Computed values

Task: estimate the hybrid DFT (HSE06) result for barium manganese tantalate in P-3m1, trigonal.
Answer: computed minimum direct band gap 3.57 eV and computed Eg (with SOC) 3.39 eV

Q: What does DFT (r2SCAN) give for MgCr2S4 in C2/m?
A: The maximum local moment m_max is 2.67 μ_B, the magnetisation μ0M is 0.00 T and the magnetic energy difference ΔE = E_other − EFM (lowest-energy other order) is -15 meV per magnetic atom.